First-principles data

a single Sb adatom at a B step (with a triangular microfacet) of Pd(111) was studied in RPBE (remark: not checked against measurements; the slab's magnetism may be an artefact), where its E_ads at the step foot (vs. free atom, negative = bound) equals -4.569 eV. An O atom (neighbours Zn at 1.91 Å (which has 4 O), Zn at 1.92 Å (4 O), Zn at 1.99 Å (5 O), Zn at 2.05 Å (4 O)) in a-GaZnO (Ga:Zn = 1:5) (defect-free, quenched sample 6, 1 eV broadening, energy scale calibrated to ZnO's measured peak) was studied in r2SCAN with half a core hole (remark: such values missed their lab check; a learned potential made the glass), where its O K-edge XANES onset energy at σ = 0.25 Mb equals 531.89 eV, its normalized first moment of the O K-edge XAS spectrum over 528–548 eV equals 539.27 eV, its 1st peak energy in O K-XANES (of 3 peaks) equals 534.5 eV, its photon energy of O K-edge absorption peak 2 of 3 equals 540.4 eV and its oxygen K-edge NEXAFS peak position (3rd peak out of 3) equals 547.1 eV. Within HSE06 on r2SCAN+rVV10 geometries, polar orthorhombic (Pca21) Hf0.5Zr0.5O2 ((011) film at +2% biaxial strain, one quasi-random Hf16Zr16O64 cell, uniform polarization reversal with the polar and spacer layers swapping roles) is found to have a theoretical band-gap energy (at the transition state) of 6.0 eV. Within optB88-vdW//rev-vdW-DF2, the reaction Sc(CH3C(O)CHC(CH2)O)* → Sc* + CH3C(O)CHC(CH2)O* on Sc/Si-terminated ScSi(010) (axes c < a < b) (remark: the same calculation in rev-vdW-DF2 missed its lab check; the saddle has no imaginary mode on a rigid slab) is found to have an activation energy from the adsorbed reactant of 1.86 eV. the reaction Ir(C2H4)2(acac)* → Ir(CH3C(O)CC(CH3)O)(C2H4)2* + H* on Ir(211) precovered with 5.5 H per nm² (1.82 nm² cell, acac: acetylacetonate) was studied in RPBE//rev-vdW-DF2, where its apparent activation energy relative to the gas-phase reactant equals 1.64 eV and its transition-state destabilisation relative to the clean surface, both energies referenced to the gas (positive = less stable) equals 1.53 eV. Within DFT (r2SCAN), W diffusion by exchange with a vacancy in rhodium aluminide [Pm-3m] (on Rh's site, paired with a vacancy of Rh) (remark: this method missed its lab check) is found to have a Q at fixed vacancy concentration of 3.79 eV. the pre-reaction complex of the gas-phase protolysis RhCl(PF3)2 + HN(CH3)2 → Rh(N(CH3)2)(PF3)2 + HCl (singlet) was studied in ωB97X-D3(BJ), where its entropy change from the isolated reactants at 298 K and 1 bar equals -182.0 J/(mol K) and its q_Hirshfeld (first reactant fragment) equals -0.23 e. The reaction B-O + HBr → B-Br + H-O of one molecule with one B-O bond in borophosphosilicate glass with three B and two P to 14 Si (modelled as Si28B6P4O75) (at one 1.35 Å bond picked for a low product, with the attacked B bonded to 3 O, and the leaving O to 1 B and 1 Si at an angle of 134° to the bond) was studied in r2SCAN+rVV10 (remark: the glass is a bond-switching model), where its theoretical band gap at Γ of the host cell before the molecule is added equals 5.71 eV and its theoretical cell bandgap at the Γ point with the molecule adjacent, prior to reaction equals 5.79 eV. Within hybrid DFT (HSE06), a vacant Si site in hafnium orthosilicate [I41/amd] (charge +2, spin 2, about Cs symmetry, nucleus: O with 1 Si at 1.63 Å and 2 Hf at 2.13 to 2.32 Å, 2.2 Å from the atom with the most spin) (remark: a lower, rearranged state exists; the state is in doubt) is found to have a ¹⁷O hyperfine coupling (Axx + Ayy + Azz)/3 of -20.4 MHz, an anisotropic ¹⁷O hyperfine coupling constant b (A∥ = a + 2b) of -4.30 MHz, a N↑ − N↓ in the atom's Voronoi cell of 0.103 electrons, an atomic s spin population ρs (PAW sphere) of 0.010 electrons and a p-projected spin magnetization within the atom's PAW sphere of 0.087 electrons. Within DFT (r2SCAN), a Ga atom (with a share of the trapped electrons; neighbours O at 1.85, 1.93 and 2.05 Å; nearest metal Zn at 2.54 Å; 1.77 Å from the defect) at an O vacancy holding one H (charge -1; as H on metal; the missing O was bonded to 2 Ga and 2 Zn; nearest metals Ga at 1.8 Å, Zn at 2.1 Å, Zn at 2.1 Å, Ga at 2.4 Å and Ga at 3.3 Å) in a-GaZnO (Ga:Zn = 2:1) (remark: such values missed their lab check; a learned potential made the glass; metals trap two of the electrons; includes a lasting rearrangement of the glass) is found to have a ⁷¹Ga NMR quadrupolar coupling parameter C_Q of 29.2 MHz and an asymmetry parameter η of the electric field gradient tensor of 0.81. Within G0W0@ωB97X-D3(BJ)//ωB97X-D3(BJ), gaseous HfCl3(OEt) (name: trichloro(ethoxo)hafnium) (remark: not checked against measurements) is found to have a binding energy of occupied level 1 counted down from the HOMO, degenerate levels counted once of 11.5 eV, a binding energy of occupied level 2 counted down from the HOMO, degenerate levels counted once of 11.7 eV, a binding energy of occupied level 3 counted down from the HOMO, degenerate levels counted once of 12.2 eV, a binding energy of occupied level 4 counted down from the HOMO, degenerate levels counted once of 12.3 eV, a binding energy of occupied level 5 counted down from the HOMO, degenerate levels counted once of 12.7 eV and a binding energy of occupied level 6 counted down from the HOMO, degenerate levels counted once of 13.0 eV. the water-solvated [Pt(C3H4N2)(OH)4(H2O)] complex (octahedral, singlet, ligand bound by 1 ring N, protonated at ring N; ligand, in any protonation state: imidazole) was studied in B3LYP-D4/C-PCM with 12 explicit outer waters, where its avg. d(Pt–N_ring) equals 2.025 Å, its mean platinum–oxygen distance for coordinated OH⁻ equals 2.014 Å, its average Pt–Ow bond distance equals 2.077 Å, its number of hydrogen bonds accepted from the solute by outer-shell water molecules equals 6 and its number of hydrogen bonds accepted from outer-sphere water molecules equals 7. Within r2SCAN-D4/SMD//B3LYP-D4, neutral Si–O bond hydrolysis in SiF3–OSi(OH)3 (SiO2 cluster model) in water (1 further explicit water, in pure water, associative path) (remark: this method missed its lab check; the vibrations don't confirm a saddle) is found to have a Gibbs energy of activation at 25 °C taken as the largest increase from the reactants or any preceding minimum of 41.3 kJ/mol and a log10 of the Eyring rate constant per bond (s⁻¹) in pure water at 25 °C of 5.6. the gas-phase dissociative electron attachment e⁻ + PCl2(NiPr2) → PCl2 + NiPr2⁻ was studied in PBE0-D3(BJ)//ωB97X-D3(BJ) (remark: not checked against measurements), where its 0 K thermochemical limit for the reaction equals 2.32 eV. The etch step (*O)2Si(OH)2 + H2O(g) → (*O)Si(OH)3 + *OH (H2O breaking the Si-O back bond; once the site has reacted with 1 H2O) on amorphous SiO2 surface with 1.4 free OH/nm² (at the Si that starts bonded to O at 1.61, O at 1.63, O at 1.63 and O at 1.64 Å, whose 1.61 Å bond breaks, 1.45 nm² cell) was studied in HSE06-D3(BJ)//r2SCAN+rVV10 with a ωB97M-V cluster correction (remark: r2SCAN+rVV10 missed its lab check on barriers; one patch of a glass that a learned potential made; one site of one small amorphous model; the surface is metastable, as it has a lower form), where its E(TS) − E(adsorbed reactants) equals 1.67 eV, its transition state energy ETS referenced to the free reactants equals 0.98 eV and its reverse barrier equals 1.37 eV. the reaction cyclo[C(CH2)CHCHCHCH]* → cyclo[C(CH2)CCHCHCH]* + H* on Al-terminated D023-ZrAl3(110) was studied in r2SCAN+rVV10//rev-vdW-DF2 (remark: not checked against measurements), where its ΔE_rxn (species adsorbed separately) equals 0.38 eV. Within DFT (r2SCAN), an O atom (bonded to 4 Zn; 3.81 Å from the defect) at an O vacancy (charge 0; the missing O was bonded to 1 Ga and 3 Zn; nearest metals Zn at 1.5 Å, Ga at 2.2 Å, Zn at 2.4 Å, Zn at 2.6 Å and Ga at 3.1 Å) in amorphous indium gallium zinc oxide with an atomic ratio of In:Ga:Zn = 1:3:6 (remark: such values missed their lab check; a learned potential made the glass; it may ionize in a larger cell) is found to have a C_Q(¹⁷O) of 2.12 MHz and an asymmetry parameter η of the electric field gradient tensor of 0.35. monoclinic (P21/c) ZrO2 with Pr on 18.8% of the cation sites and compensating vacancies on 4.69% of the O sites (stress-free, one quasi-random Zr26Pr6O61 cell) was studied in hybrid DFT (HSE06) (remark: not checked against measurements; 4f levels left out), where its theoretical band-gap energy (counting any defect levels) equals 5.3 eV. Within r2SCAN + one-dimensional multiphonon theory with HSE06 coupling, a complex of a Si substitutional on Ga and a vacant Ga site in wurtzite gallium(III) nitride [P63mc] (net spin 1 μB at charge -1 and 0 μB at charge -2) (remark: such values missed their lab check badly, and real capture can be far faster) is found to have a direct multiphonon electron capture cross-section at room temperature, charge state -1 of 9.1e-20 cm². Within PBEsol ΔSCF on r2SCAN+rVV10 geometries, an N atom (bonded to 2 C and Si, and to Mg of the surface; one of 2 alike) of intact adsorbed SiMe2(NMe2)2 on pristine MgO (100) facet (coverage 0.71 per nm²) (remark: not checked against measurements) is found to have a N 1s BE shift referenced to N attached to 2 C and one Si in BDMADMS vapor of 0.26 eV. An O atom (bonded to 1 Ga and 3 Zn; 3.68 Å from the defect) at an O vacancy with one H 2.2 Å away (charge -1; as H on metal; the missing O was bonded to 1 Ga and 3 Zn; the metals nearest to the vacant site are Ga at 1.5 Å, Zn at 1.7 Å, Zn at 1.8 Å, Zn at 2.0 Å and Ga at 3.3 Å) in a-GaZnO (Ga:Zn = 1:1) was studied in HSE06 on r2SCAN geometries (remark: such values missed their lab check; a learned potential made the glass; metals trap two of the electrons), where its C_Q(¹⁷O) equals 1.69 MHz. An N vacancy (charge +3; 4.2 Å into the GaN from the interface at the Ga face (0001) of GaN; nearest its centre are Ga at 2.4 Å, Ga at 2.4 Å and Ga at 2.4 Å) in a stack of pseudomorphic Al0.25Ga0.75N/GaN(0001) was studied in PBEsol on HSE06 geometries (remark: atoms' shifts narrowly missed their lab check; one small model of the interface; the alloy is an ordered stand-in), where its change in Ga 2p binding energy on introducing the defect (initial-state model, 3-atom average at 2.4 Å from the defect centre) equals 1.92 eV, its defect-induced initial-state Ga 2p core-level shift for one atom 2.5 Å from the defect center equals 1.71 eV, its N 1s initial-state CLS induced by the defect, mean over 3 atoms at a distance of 3.2 Å from the defect centre, 3rd highest in value among 3 atom classes at that distance equals 1.14 eV, its initial-state defect-induced N 1s BE shift (mean of 7 atoms, 3.2 Å from the defect's centre, 2nd highest of 3 sorts there) equals 1.26 eV, its initial-state N 1s binding-energy shift caused by the defect (mean over 2 atoms 3.2 Å from the defect's centre, the highest in value of 3 sorts there) equals 1.31 eV and its defect-induced initial-state Ga 2p core-level shift for one atom 3.2 Å from the defect center equals 1.15 eV. W in place of one Ta atom 0.6 Å below the N-terminated ε-TaN(10-11) surface was studied in BEEF-vdW on rescaled rev-vdW-DF2 geometries (remark: the same calculation in rev-vdW-DF2 missed its lab check on pure metals), where its energy to replace one tantalum atom with tungsten using the elemental solids as reservoirs equals 1.53 eV and its segregation energy E_seg with respect to the same type of site at a depth of 3.7 Å (negative if this site is favoured) equals -0.68 eV. A complex of substitutional Bi and substitutional S in α-germanium (net spin 1 μB at charge 0 and 0 μB at charge -1) was studied in HISS + one-dimensional multiphonon theory with HSE06 coupling (remark: it has rearranged away from the named sites; one charge is never the lowest (negative U); such values missed their lab check badly, and real capture can be far faster), where its direct multiphonon electron capture cross-section at room temperature, charge state 0 equals 4.6e-15 cm².